DFT results

We ran PET-OMat-S (machine-learned potential) on HfTi3N4 (Cmmm) and found that its cell volume per atom is 10.2 Å3/atom.